Calculated properties

ωB97M-V//ωB97X-D3(BJ) run on gaseous BCl(NC4H8), name: chloro(pyrrolidino)boron (remark: not checked against measurements) finished: EA_adiab = 0.64 eV
PBE0-D3(BJ)//ωB97X-D3(BJ) run on gaseous Mn(CF3)(CO)5, name: pentacarbonyl(trifluoromethyl)manganese (remark: not checked against measurements) finished: adiabatic electron affinity EA_ad (anion fragments into a weakly bound complex) = 1.17 eV, VDE of the anion (dissociated into weakly bound fragments) = 3.06 eV
ωB97M-V//ωB97X-D3(BJ) run on gaseous GaMe2(thf), name: dimethyl(tetrahydrofuran)gallium (remark: not checked against measurements) finished: adiabatic electron affinity EA_ad (anion fragments into a weakly bound complex) = 0.79 eV
B2GP-PLYP-D3(BJ)//ωB97X-D3(BJ) run on gaseous CrO2H(NMe2), name: (dimethylamido)hydridodioxochromium (remark: not checked against measurements; the double hybrid and the other functionals disagree; spin-contaminated) finished: EA_adiab = 0.78 eV, E(neutral) − E(anion) at the anion's equilibrium geometry = 3.71 eV
CCSD(T)//ωB97X-D3(BJ) run on gaseous MoCpH(CO), name: carbonyl(cyclopentadienyl)hydridomolybdenum (remark: not checked against measurements; a ground state's spin is unsure) finished: EA_adiab = 1.39 eV, E(neutral) − E(anion) at the anion's equilibrium geometry = 1.84 eV
CCSD(T)//ωB97X-D3(BJ) run on gaseous BCl2(NHtBu), name: (tert-butylamino)dichloroborane (remark: not checked against measurements; the ion is at best metastable; a dipole-bound anion wouldn't show in this basis) finished: EA_adiab = -0.59 eV
ωB97M-V//ωB97X-D3(BJ) run on gaseous MoCl4(thf), name: tetrachloro(tetrahydrofuran)molybdenum (remark: not checked against measurements) finished: EA_adiab = 2.74 eV
ωB97M-V//ωB97X-D3(BJ) run on gaseous MoCp(CO), name: carbonyl(cyclopentadienyl)molybdenum (remark: a ground state's spin is unsure) finished: EA_adiab = 0.77 eV
ωB97M-V//ωB97X-D3(BJ) run on gaseous Ru(C2H4)(CO)4, name: tetracarbonyl(ethylene)ruthenium (remark: not checked against measurements) finished: adiabatic electron affinity EA_ad (anion fragments into a weakly bound complex) = 0.56 eV, VDE of the anion (dissociated into weakly bound fragments) = 2.39 eV
B2GP-PLYP-D3(BJ)//ωB97X-D3(BJ) run on gaseous Cr(CO)4, name: tetracarbonylchromium (remark: this method's mean absolute error is over its lab check's limit; spin-contaminated) finished: EA_adiab = 1.73 eV
r2SCAN-D4//ωB97X-D3(BJ) run on gaseous W(CO)5(NCMe), name: (acetonitrile)pentacarbonyltungsten (remark: not checked against measurements; the ion may have a lower form) finished: adiabatic electron affinity EA_ad (anion fragments into a weakly bound complex) = 1.18 eV
ωB97M-V//ωB97X-D3(BJ) run on gaseous Mg(NiPr2), name: (diisopropylamido)magnesium (remark: not checked against measurements) finished: EA_adiab = 1.07 eV
ωB97M-V//ωB97X-D3(BJ) run on gaseous Ni(PH3), name: (phosphine)nickel (remark: not checked against measurements; unsure, as CCSD(T) disagrees; the double hybrid and the other functionals disagree) finished: adiabatic electron affinity EA_ad (anion fragments into a weakly bound complex) = 0.47 eV
CCSD(T)//ωB97X-D3(BJ) run on gaseous B(CH2tBu)Cl2, name: dichloro(neopentyl)borane (remark: not checked against measurements) finished: EA_adiab = 0.18 eV, E(neutral) − E(anion) at the anion's equilibrium geometry = 1.20 eV
B2GP-PLYP-D3(BJ)//ωB97X-D3(BJ) run on gaseous BMe3(SMe2), name: (dimethyl sulfide)trimethylboron (remark: not checked against measurements; the ion is at best metastable; a dipole-bound anion wouldn't show in this basis) finished: adiabatic electron affinity EA_ad (anion fragments into a weakly bound complex) = -0.10 eV
r2SCAN-D4//ωB97X-D3(BJ) run on gaseous MnEt(CO)4, name: tetracarbonyl(ethyl)manganese (remark: not checked against measurements) finished: adiabatic electron affinity (anion optimises to a rearranged structure) = 1.73 eV, VDE of the anion after isomerisation = 2.62 eV
PBE0-D3(BJ)//ωB97X-D3(BJ) run on gaseous Sn(Me-amd)2, name: bis(N,N'-dimethylacetamidinato)tin (remark: not checked against measurements; the ion is at best metastable; a dipole-bound anion wouldn't show in this basis) finished: adiabatic electron affinity (anion optimises to a rearranged structure) = -0.04 eV
B2GP-PLYP-D3(BJ)//ωB97X-D3(BJ) run on gaseous Co(CO)2(NO)(NH3), name: amminedicarbonyl(nitrosyl)cobalt (remark: not checked against measurements) finished: adiabatic electron affinity EA_ad (anion fragments into a weakly bound complex) = 0.84 eV, VDE of the anion (dissociated into weakly bound fragments) = 2.05 eV
B2GP-PLYP-D3(BJ)//ωB97X-D3(BJ) run on gaseous SiF3(iPr-amd), name: (N,N'-diisopropylacetamidinato)trifluorosilane (remark: not checked against measurements; the ion is at best metastable; a dipole-bound anion wouldn't show in this basis) finished: EA_adiab = -0.11 eV
CCSD(T)//ωB97X-D3(BJ) run on gaseous Fe(CO)2(NO), name: dicarbonyl(nitrosyl)iron (remark: not checked against measurements; a ground state's spin is unsure) finished: EA_adiab = 1.84 eV, E(neutral) − E(anion) at the anion's equilibrium geometry = 2.10 eV